According to r²SCAN, Ti<sub>2</sub>SnO (Cmmm, No. 65) has an enthalpy of formation of -1.28 eV per atom. According to LDA, Ti<sub>2</sub>Ru (I4/mmm, No. 139) (remark: doubtful: it includes the strain energy of another functional's geometry) has an enthalpy of formation of -0.51 eV per atom. At the r²SCAN level, CuNb (Pmmn, No. 59) shows an enthalpy of formation of 0.11 eV per atom. At the PET-OMAD-S (machine-learned potential) level, AlGaAsN (P3m1, No. 156) shows an enthalpy of formation of -0.30 eV per atom. At the LDA level, Ge<sub>3</sub>Si<sub>7</sub> (R3m, No. 160) (remark: doubtful: it includes the strain energy of another functional's geometry) shows an enthalpy of formation of 0.01 eV per atom. At the TM level, LaSrPS (R3m, No. 160) shows an enthalpy of formation of -1.88 eV per atom. According to r2SCAN+D4, InCd<sub>2</sub>NaSe<sub>2</sub>S<sub>2</sub> (Fmm2, No. 42) has an enthalpy of formation of -0.92 eV per atom. According to r2SCAN-L, Rh<sub>3</sub>Ni<sub>3</sub>Sc<sub>2</sub>B<sub>4</sub> (Cmmm, No. 65) has an enthalpy of formation of -0.53 eV per atom. At the r2SCAN+SOC level, Cu<sub>2</sub>LaSiAs (I4mm, No. 107) shows an enthalpy of formation of -0.68 eV per atom. At the GGA-PBEsol level, CuAgNiCo (Pmm2, No. 25) shows an enthalpy of formation of 0.28 eV per atom. At the HSE level, NbMg<sub>4</sub>O<sub>5</sub> (I4/m, No. 87) shows an enthalpy of formation of -2.28 eV per atom. According to PET-OMat-S (machine-learned potential), Ga<sub>5</sub>InP<sub>6</sub> (R3, No. 146) has an enthalpy of formation of -0.37 eV per atom. At the r²SCAN level, MgCd3F8 (Immm) shows an enthalpy of formation of -2.78 eV per atom. At the r2SCAN-L level, NiRh<sub>2</sub> (Immm, No. 71) (remark: doubtful: it includes the strain energy of another functional's geometry) shows an enthalpy of formation of 0.04 eV per atom. According to LDA, V<sub>3</sub>NbTa<sub>2</sub>C<sub>3</sub> (P3m1, No. 156) has an enthalpy of formation of -0.51 eV per atom. According to rMS-RPBEl, Cs2PoBr6 (Fm-3m) has an enthalpy of formation of -1.18 eV per atom. According to r2SCAN+SOC, Al<sub>4</sub>ZnP<sub>4</sub>S (R3m, No. 160) has an enthalpy of formation of -0.80 eV per atom. At the HSE level, Al<sub>2</sub>Ru (I4/mmm, No. 139) (remark: doubtful: it includes the strain energy of another functional's geometry) shows an enthalpy of formation of -0.89 eV per atom. At the LDA level, MoIr2Cu (P4/mmm) shows an enthalpy of formation of -0.11 eV per atom. According to r²SCAN, NiIrZrMg (F-43m, No. 216) has an enthalpy of formation of -0.58 eV per atom. According to optB86b-vdW, Sn4MgS5 (R-3m) (remark: doubtful: it includes the strain energy of another functional's geometry) has an enthalpy of formation of -0.76 eV per atom. At the r²SCAN level, chalcopyrite magnesium silicon diphosphide (I-42d, No. 122) shows an enthalpy of formation of -0.53 eV per atom. According to rev-vdW-DF2, HgLi<sub>2</sub>SiSe<sub>4</sub> (I-42m, No. 121) has an enthalpy of formation of -0.70 eV per atom. At the optB88-vdW level, GeSb<sub>3</sub> (R-3m, No. 166) shows an enthalpy of formation of 0.08 eV per atom. According to optB88-vdW, RuMo<sub>2</sub>Nb<sub>3</sub> (P4/mmm, No. 123) has an enthalpy of formation of -0.20 eV per atom. At the HSE level, Sn<sub>2</sub>AsI (R-3m, No. 166) (remark: doubtful: it includes the strain energy of another functional's geometry) shows an enthalpy of formation of -0.18 eV per atom. According to r²SCAN, AgPtY<sub>2</sub> (Fm-3m, No. 225) has an enthalpy of formation of -0.84 eV per atom. According to N12, RhLa<sub>2</sub> (P-3m1, No. 164) has an enthalpy of formation of -0.44 eV per atom. At the GGA-PBEsol level, GaIn<sub>3</sub>P<sub>3</sub>As (Amm2, No. 38) shows an enthalpy of formation of -0.24 eV per atom. According to HSE, SnZnCu<sub>2</sub>S<sub>3</sub>Se (P1, No. 1) has an enthalpy of formation of -0.57 eV per atom. According to MACE-MPA-0 (machine-learned potential), PbNi<sub>4</sub>Sc (Cmmm, No. 65) has an enthalpy of formation of -0.11 eV per atom. At the LDA level, Y2ScInO (P4/mmm) shows an enthalpy of formation of -1.71 eV per atom.